Computed values

[HSE] Ag1 As1 Au1 Ba2 P1 (space group Cm) (remark: doubtful: it includes the strain energy of another functional's geometry): energy of mixing from Ba2Ag2AsP and Ba2Au2AsP in the P-6m2 structure = 2.493 meV/atom
[HSE] Ag1 As2 Au3 Ba4 P2 (space group Imm2) (remark: doubtful: it includes the strain energy of another functional's geometry): energy of mixing from Ba2Ag2AsP and Ba2Au2AsP in the P-6m2 structure = 0.861 meV/atom